Formula & Space group & Case & Method & Result \\
\hline
Ni$_3$O$_4$ & Cmmm & - & r²SCAN+U & calculated smallest valence-to-conduction band separation at the same k-point 1.43 eV \\
PoTeO$_4$ & P2$_1$/c & carriers: electrons & HSE06 & HSE06 minimum same-k energy spacing from the lowest conduction band to the next near the conduction band minimum (up to 5 eV) 0.01 eV \\